Calculated properties

PBEsol gives trigonal Mg₄CdZnO₆ [P3̄m1, trigonal] a formation energy of -2.27 eV per atom.
r²SCAN gives tetragonal SrAcAlO₄ [I4mm, tetragonal] a formation energy of -3.41 eV per atom.
WC gives trigonal TiCr₂SiC₄ [P3m1, trigonal] a formation energy of 0.14 eV per atom.
RPA@PBEsol gives cubic RuCo₂Ga [Fm3̄m, cubic] (remark: doubtful: it includes the strain energy of another functional's geometry) a formation energy of -0.02 eV per atom.
HSE06 predicts that trigonal SrPbS₂O₈ [P3̄m1, trigonal] has a formation energy of -1.85 eV per atom.
r²SCAN predicts that MgLuZn [P-62m] has a formation energy of -0.27 eV per atom.
r²SCAN gives rhombohedral V₂WC₂ [R3m, rhombohedral] a formation energy of -0.44 eV per atom.
PBEsol+D3(BJ) gives orthorhombic ordered Cs₀.₅Rb₀.₅LiHgTe₂ [Cmm2, orthorhombic] (remark: doubtful: it includes the strain energy of another functional's geometry) a formation energy of -0.65 eV per atom.
HSE06 gives hexagonal Ni₆Ge₂Si [P6̄2m, hexagonal] (remark: doubtful: it includes the strain energy of another functional's geometry) a formation energy of -0.43 eV per atom.
r2SCAN+D3(BJ) gives HfSe2BrCl [P1] a formation energy of -1.43 eV per atom.
r²SCAN gives hexagonal Ti₄C₂GeCd [P6̄m2, hexagonal] a formation energy of -0.80 eV per atom.
PBEsol gives orthorhombic HfInSn [Cmcm, orthorhombic] a formation energy of -0.27 eV per atom.